First-principles data

the reaction Ru(chd)(CO)3(g) → Ru(s) + chd(g) + 3 CO(g) (chd: 1,3-cyclohexadiene) was studied in rev-vdW-DF2 (remark: this method missed its lab check, putting depositions too far uphill), where its electronic reaction energy equals 2.79 eV, its reaction free energy with each gas at 1 bar (200 °C) equals 0.48 eV, its reaction free energy with each gas at 1 bar (300 °C) equals 0.04 eV and its reaction free energy with each gas at 1 bar (400 °C) equals -0.39 eV.
Within r2SCAN+rVV10//rev-vdW-DF2, the reaction Mo(CH2CHCH2)Cp(CO)2(g) + 8 H2O(g) → Mo(s) + 10 CO(g) + 13 H2(g) (remark: this method missed its lab check, putting depositions too far uphill) is found to have an electronic reaction energy of 16.60 eV, a reaction free energy with each gas at 1 bar (200 °C) of 4.82 eV, a reaction free energy with each gas at 1 bar (300 °C) of 2.96 eV and a reaction free energy with each gas at 1 bar (400 °C) of 1.08 eV.